DFT results

TiRh4Zn3 (I4/mmm, no. 139) / DFT-r2SCAN / second-order elastic constant C11 327 GPa / second-order elastic constant C12 122 GPa / second-order elastic constant C13 162 GPa / second-order elastic constant C33 285 GPa / second-order elastic constant C44 95.6 GPa / second-order elastic constant C66 65.3 GPa
Sc3Pd2Ga4 (C2/m, no. 12) / DFT-r2SCAN / second-order elastic constant C46 -5.1 GPa
SrCo2Al5 (Immm, no. 71) / DFT-r2SCAN / second-order elastic constant C11 121 GPa / second-order elastic constant C12 39.6 GPa / second-order elastic constant C13 10.6 GPa / second-order elastic constant C22 162 GPa / second-order elastic constant C23 50.6 GPa / second-order elastic constant C33 108 GPa
olivine LiInGeO4 / DFT-r2SCAN / second-order elastic constant C11 184 GPa / second-order elastic constant C12 67.0 GPa / second-order elastic constant C13 60.6 GPa / second-order elastic constant C22 186 GPa / second-order elastic constant C23 51.3 GPa / second-order elastic constant C33 204 GPa
La4GaBiN (Cmcm, no. 63) / r²SCAN+rVV10 / second-order elastic constant C11 105 GPa / second-order elastic constant C12 45.0 GPa / second-order elastic constant C13 28.4 GPa / second-order elastic constant C22 86.8 GPa / second-order elastic constant C23 45.2 GPa / second-order elastic constant C33 105 GPa
ZrTiO4 (P1) / DFT-r2SCAN / second-order elastic constant C11 335 GPa / second-order elastic constant C12 138 GPa / second-order elastic constant C13 155 GPa / second-order elastic constant C22 291 GPa / second-order elastic constant C23 104 GPa / second-order elastic constant C33 358 GPa
C17H11NO (P-1) / r²SCAN+rVV10 / second-order elastic constant C44 9.1 GPa / second-order elastic constant C55 3.3 GPa / second-order elastic constant C66 7.4 GPa / second-order elastic constant C14 -1.9 GPa / second-order elastic constant C15 0.4 GPa / second-order elastic constant C16 -0.1 GPa
Pt5Sn (Cmmm, no. 65) / DFT-r2SCAN / second-order elastic constant C11 277 GPa / second-order elastic constant C12 211 GPa / second-order elastic constant C13 212 GPa / second-order elastic constant C22 289 GPa / second-order elastic constant C23 216 GPa / second-order elastic constant C33 285 GPa
RbY(SeO3)Cl2 (P-1, no. 2) / DFT-r2SCAN / second-order elastic constant C24 -6.3 GPa / second-order elastic constant C25 0.3 GPa / second-order elastic constant C26 1.2 GPa / second-order elastic constant C34 -0.2 GPa / second-order elastic constant C35 -2.1 GPa / second-order elastic constant C36 -0.5 GPa
FeTi3Sn2(PO4)6 (P1) / r²SCAN+U / second-order elastic constant C45 -0.1 GPa / second-order elastic constant C46 3.1 GPa / second-order elastic constant C56 3.0 GPa
CaAg2CuF6 (P21/c) / DFT-r2SCAN / second-order elastic constant C11 99.9 GPa / second-order elastic constant C12 70.9 GPa / second-order elastic constant C13 59.0 GPa / second-order elastic constant C22 107 GPa / second-order elastic constant C23 53.0 GPa / second-order elastic constant C33 84.3 GPa
C22H26F4I2N4O2 (P-1, no. 2) / r²SCAN+rVV10 / second-order elastic constant C24 2.9 GPa / second-order elastic constant C25 -1.6 GPa / second-order elastic constant C26 0.8 GPa / second-order elastic constant C34 -0.7 GPa / second-order elastic constant C35 4.6 GPa / second-order elastic constant C36 -2.0 GPa